First-principles data

the reaction O3* → O2* + O* on Ru(10-15) precovered with 2.2 tmm per nm², 1.35 nm² cell, tmm: trimethylenemethane / RPBE//rev-vdW-DF2 (remark: an adsorbed state may be short-lived; it may split as it lands; the layer has a lower arrangement that the search missed; the layer rearranges into a higher form than its reference, and a lower one may exist; the search may have missed a lower arrangement of the layer; the barrier may be far too high, as the top wasn't joined to the reactant; no saddle, as the path falls straight to the products; further bonds break past the saddle) / E_max(proposed path) − E(adsorbed reactant): 1.06 eV
conversion of adsorbed Hf(NH₂)Cl₄ to adsorbed Hf(HCl)(NH)Cl₃ on the Hf/N-terminated HfN(100) surface / r2SCAN+rVV10//rev-vdW-DF2 (remark: the same calculation in rev-vdW-DF2 missed its lab check; no saddle was found on the path) / E_max(proposed path) − E(adsorbed reactant): 1.96 eV
decomposition of Al(C2H5)2(Cp)* into Al(C₂H₅)₂* and (Cp)* on Al/Co-terminated CoAl(110) / rev-vdW-DF2 (remark: this method missed its lab check; an adsorbate's ring lies on the surface, and has nearly left its metal; the program warned about an electronic state; no saddle was found on the path) / E_max(proposed path) − E(adsorbed reactant): 0.53 eV
reaction AlI3* → AlI2* + I* on Al-terminated θ-CuAl2(001) precovered with 3.8 (Cp) per nm², 1.83 nm² cell / RPBE//rev-vdW-DF2 (remark: the surface itself rearranges; the search may have missed a lower arrangement of the layer; no saddle, and the path may rise further) / E_max(proposed path) − E(adsorbed reactant): 2.26 eV
H loss from Si₂H₆* to give SiH₃SiH₂* and H* on the Si-terminated (110) facet of Mo₃Si already carrying 8.9 Cl adatoms per nm², 1.35 nm² cell / r2SCAN+rVV10//rev-vdW-DF2 (remark: the same calculation in rev-vdW-DF2 missed its lab check on clean surfaces' barriers; an adsorbed state may be short-lived; the layer rearranges into a higher form than its reference, and a lower one may exist; no saddle, and the path may rise further) / E_max(proposed path) − E(adsorbed reactant): 1.09 eV
the reaction Al(C2H5)3* → Al(C2H5)2* + C2H5* on Al-terminated Al3Ti(110) precovered with 10.0 Cl per nm², 1.4 nm² cell / optB88-vdW//rev-vdW-DF2 (remark: the same calculation in rev-vdW-DF2 missed its lab check on clean surfaces' barriers; the surface itself rearranges; the layer has a lower arrangement that the search missed; may include a further rebuilding of the surface; no saddle was found on the path) / E_max(proposed path) − E(adsorbed reactant): 0.64 eV
the reaction MoBr4* → MoBr3* + Br* on Si-terminated Mo5Si3(110) / rev-vdW-DF2 (remark: this method missed its lab check; it probably has a faster way to split; no saddle was found on the path) / E_max(proposed path) − E(adsorbed reactant): 0.36 eV / apparent barrier along the proposed path, referenced to the gas-phase reactant: -2.81 eV
the reaction Rh(acac)(CO)2* → Rh(CO)2* + acac* on Rh(111) precovered with 7.6 CO per nm², 1.57 nm² cell, acac: acetylacetonate / r2SCAN+rVV10//rev-vdW-DF2 (remark: the same calculation in rev-vdW-DF2 missed its lab check on clean surfaces' barriers; the barrier may be far too high, as the path may not begin at the reactant's lowest pose; the barrier may be far too high, as the top wasn't joined to the reactant; no saddle, as the path falls straight to the products; the slab's lower magnetic state isn't used) / E_max(proposed path) − E(adsorbed reactant): 1.15 eV / apparent barrier along the proposed path, referenced to the gas-phase reactant: -1.81 eV
surface reaction MoO₂Br₂_ads → MoOBr₂_ads + O_ads on tetragonal MoSi₂(110) terminated by both Mo and Si atoms / RPBE//rev-vdW-DF2 (remark: it probably has a faster way to split; no saddle, as the path falls straight to the products) / E_max(proposed path) − E(adsorbed reactant): 0.24 eV / apparent barrier along the proposed path, referenced to the gas-phase reactant: -1.91 eV
AlCl₃* → AlCl₂* + Cl* on Al₃Ta(110), Al-terminated, 3.6 N(CH₃)₂ nm⁻² precoverage, 1.4 nm² cell / RPBE//rev-vdW-DF2 (remark: no saddle, and the path may rise further) / E_max(proposed path) − E(adsorbed reactant): 0.95 eV / apparent barrier along the proposed path, referenced to the gas-phase reactant: 0.91 eV
the reaction RuF5* → RuF4* + F* on Ru/Si-terminated CsCl-type RuSi(110) precovered with 10.3 F per nm², 0.97 nm² cell / rev-vdW-DF2 (remark: this method missed its lab check on clean surfaces' barriers; the surface itself rearranges; the layer rearranges into a lower form than its reference; an adsorbed state may be short-lived; the layer has a lower arrangement that the search missed; counts from the reactant's rearranged layer; the top may be too high, as its layer is in a higher form than the reactant's; the search may have missed a lower arrangement of the layer; may include a further rebuilding of the surface; the layer is metastable; no saddle was found on the path) / E_max(proposed path) − E(adsorbed reactant): 0.36 eV
reaction Al(CH3CH(CH2)CH3)(MeCp)* → Al(CH3CH(CH2)CH3)* + (MeCp)* on Al/Sc-terminated Al3Sc(111) / optB88-vdW//rev-vdW-DF2 (remark: the same calculation in rev-vdW-DF2 missed its lab check; no saddle, as the path falls straight to the products) / E_max(proposed path) − E(adsorbed reactant): 0.14 eV